First-principles data

At the MACE-MPA-0 (machine-learned potential) level, the (11-20) surface of Co2Cu5 (R-3m) (3.7 Å film) shows a surface energy of 1.8 J m-2.

At the LDA level, the (10-10) surface of Ca3CuIn3Si2 (P-62m) (18.7 Å film) (remark: doubtful: it includes the strain energy of another functional's geometry) shows a surface energy of 1.0 J m-2.

According to EAM (force field), Ag7Cu2 (0001) (R-3) (film thickness 13.6 Å) has a surface energy of 0.9 J m-2.

At the r2SCAN level, Ag5CuAu (P2/m) shows a calculated bandgap energy of 0.0 eV.

At the PBEsol level, In-site Mg in indium fluoride (InF3) (R-3c) (-1.5% biaxial strain in the (0001) plane, 1/8 doping) shows a total spin magnetic moment of the cell of 1 Bohr magnetons and a highest spin magnetic moment among all atomic sites of 0.138 Bohr magnetons.

According to HISS, HfMnIrRh (110) (F-43m) (film thickness 8.9 Å) has a magnetic moment of 1.2 μB/atom.

At the M06-SX level, P-site Se in NaCl-type neptunium monophosphide (25% Se substitution) shows a total spin magnetic moment of the cell of 14.48 Bohr magnetons and a highest spin magnetic moment among all atomic sites of 3.499 Bohr magnetons.

At the HSE06 level, SrAl2Te4 (100) (I422) (film thickness 4.1 Å) shows an IP of 5.9 eV.